Calculated properties

Calculations on Al₂HfSi in No. 119 with OFR2 yield a density of states N(E) averaged over approximately EF ± 0.2 eV of 0.242 states/eV per atom and a ⟨vF⟩ of 5.104 10⁵ m/s. With HSE06, we obtain for Zr₂Hf₂P in No. 164 a density of states N(E) averaged over approximately EF ± 0.2 eV of 0.664 states/eV per atom. Calculations on Cu₂Ni₃La in No. 65 with r2SCAN+rVV10 yield a density of states N(E) averaged over approximately EF ± 0.2 eV of 0.557 states/eV per atom. With LDA, we obtain for ScZrRuPt in F-43m a density of states N(E) averaged over approximately EF ± 0.2 eV of 0.725 states/eV per atom, a ⟨vF⟩ of 4.433 10⁵ m/s, a c11 of 176.2 GPa, a c12 of 190.1 GPa and a c44 of 66.08 GPa. Calculations on CuRhTe₄ in No. 10 (under an applied pressure of 2 GPa) with PBEsol yield a density of states N(E) averaged over approximately EF ± 0.2 eV of 0.454 states/eV per atom. Calculations on FeTi₃ in No. 71 with WC yield a density of states N(E) averaged over approximately EF ± 0.2 eV of 1.110 states/eV per atom and a ⟨vF⟩ of 2.291 10⁵ m/s. With HSE06, we obtain for AuNb in No. 51 (constrained to the NbPt lattice) a density of states N(E) averaged over approximately EF ± 0.2 eV of 0.533 states/eV per atom and a ⟨vF⟩ of 5.316 10⁵ m/s. Calculations on δ-Sb₂Te (uniaxial ε_[11̄00] = +1.6%, ε⊥ = 0) with TM yield a density of states N(E) averaged over approximately EF ± 0.2 eV of 0.069 states/eV per atom. Calculations on AlGa₂N₂Sb in No. 8 with HSE12s yield a density of states N(E) averaged over approximately EF ± 0.2 eV of 0.165 states/eV per atom. With LDA, we obtain for CuAuPt₂ in No. 123 a density of states N(E) averaged over approximately EF ± 0.2 eV of 0.943 states/eV per atom and a ⟨vF⟩ of 3.857 10⁵ m/s. Calculations on Sc3Se2S2 in C2/m (+3% biaxial strain in the (001) plane, other dimensions held) with MS-PBEl yield a density of states N(E) averaged over approximately EF ± 0.2 eV of 0.318 states/eV per atom. With r2SCAN+SOC, we obtain for Ga₄Sr₃ in No. 71 a density of states N(E) averaged over approximately EF ± 0.2 eV of 0.608 states/eV per atom. Calculations on Ni₂Al₃ in No. 71 with WC yield a density of states N(E) averaged over approximately EF ± 0.2 eV of 0.430 states/eV per atom. Calculations on InAgSr in No. 44 (biaxial ε∥ = -1.5%, (001) plane) with r²SCAN yield a density of states N(E) averaged over approximately EF ± 0.2 eV of 0.564 states/eV per atom, an energy relative to the unstrained structure of 2.850 meV/atom and an avg. in-plane stress (+ = tension) of -1.033 GPa. With PBEsol, we obtain for TiNbGe in No. 139 a density of states N(E) averaged over approximately EF ± 0.2 eV of 0.645 states/eV per atom, a G_Hill of 79.56 GPa, a Young's modulus E in the Hill approximation of 206.3 GPa, a c11 of 233.4 GPa, a c12 of 151.9 GPa and a c13 of 108.4 GPa. With r²SCAN, we obtain for Au2Cu2SnSb in I4mm (-1% biaxial strain in the (001) plane) a density of states N(E) averaged over approximately EF ± 0.2 eV of 0.304 states/eV per atom, an energy relative to the unstrained structure of 0.949 meV/atom and an avg. in-plane stress (+ = tension) of -0.608 GPa. With MS1, we obtain for VSi in No. 198 a density of states N(E) averaged over approximately EF ± 0.2 eV of 0.443 states/eV per atom. Calculations on SnAg₂Cu in No. 139 with PBEsol yield a density of states N(E) averaged over approximately EF ± 0.2 eV of 0.279 states/eV per atom, a G_Hill of 18.79 GPa, a Young's modulus E in the Hill approximation of 53.23 GPa, a c11 of 121.0 GPa, a c12 of 113.6 GPa and a c13 of 89.23 GPa. With SCAN, we obtain for HfRh4Zn2Ga in P4/mmm a density of states N(E) averaged over approximately EF ± 0.2 eV of 0.186 states/eV per atom. Calculations on GaRuSr₂ in No. 160 (under an applied pressure of 4.5 GPa) with rev-vdW-DF2 yield a density of states N(E) averaged over approximately EF ± 0.2 eV of 0.852 states/eV per atom and a ⟨vF⟩ of 2.953 10⁵ m/s. Calculations on Cu₃Pt in No. 221 with HSE06 yield a density of states N(E) averaged over approximately EF ± 0.2 eV of 0.249 states/eV per atom and a ⟨vF⟩ of 9.278 10⁵ m/s. With rev-vdW-DF2, we obtain for NbZrGe₂Sb₂ in No. 99 (biaxial ε∥ = -3%, (001) plane) a density of states N(E) averaged over approximately EF ± 0.2 eV of 0.288 states/eV per atom, an energy relative to the unstrained structure of 26.67 meV/atom and an avg. in-plane stress (+ = tension) of -7.118 GPa. With LDA, we obtain for ZrYB₄ in No. 191 a density of states N(E) averaged over approximately EF ± 0.2 eV of 0.233 states/eV per atom, a G_Hill of 210.5 GPa, a Young's modulus E in the Hill approximation of 478.1 GPa, a c11 of 509.5 GPa, a c12 of 48.58 GPa and a c13 of 110.2 GPa. With r2SCAN-L, we obtain for CoNiO₂ in No. 166 (biaxial ε∥ = +3.6%, (0001) plane) a density of states N(E) averaged over approximately EF ± 0.2 eV of 0.288 states/eV per atom, a ⟨vF⟩ of 3.042 10⁵ m/s, an energy relative to the unstrained structure of 22.29 meV/atom and an avg. in-plane stress (+ = tension) of 10.35 GPa.